Formula & Space group & Case & Theory & Remark & Result \\
\hline
CaAl2As2O7 & R32 & electrons & r²SCAN + spin-orbit coupling & - & maximum power factor divided by relaxation time at 300 K 15 ×10¹⁰ W/(m K² s); maximum power factor divided by relaxation time at 600 K 28 ×10¹⁰ W/(m K² s); maximum power factor divided by relaxation time at 900 K 35 ×10¹⁰ W/(m K² s) \\
Cs2SnI4Br2 & No. 12 & - & r²SCAN+rVV10 & - & convex hull distance ΔE_hull 9 meV/atom; cohesive energy per atom 2.73 eV per atom; volumetric mass density 4.76 g cm⁻³; energy of formation including the spin-orbit interaction -1.192 eV per atom \\
Cu2O & No. 11 & - & r²SCAN + spin-orbit coupling & The undoped crystal's own electrons and holes change the coefficient by 10 μV/K or more up to 10²⁰ per cm³ at 300 K, up to 10²⁰ at 600 K and up to 10²¹ at 900 K, and the second set's often at heavier doping and lower temperature too. Those values, of which some even have their sign reversed, hang on the overlap, and on giving electrons and holes the same relaxation time. r2SCAN can close a real gap. HSE06 gives these bands a gap of 0.35 eV & intrinsic S at T = 300 K along the principal axis with the smallest σ 52 uV/K; intrinsic S at T = 600 K along the principal axis with the smallest σ 65 uV/K; intrinsic S at T = 900 K along the principal axis with the smallest σ 61 uV/K \\
LiNbO3-type ZnTiO3 & - & calculated at 600 K & r2SCAN & - & κ_lat 3.0 W/(m·K); isotope-pure lattice thermal conductivity (LTC) 3.0 W/(m·K); lattice thermal conductivity including grain-boundary scattering (100 nm grains) 2.5 W/(m·K); lattice heat diffusivity 0.79 mm²/s; volumetric heat capacity at constant volume 3.75 MJ/(m³ K); anharmonic linewidth/frequency (heat-capacity-weighted, %) 7.5 \\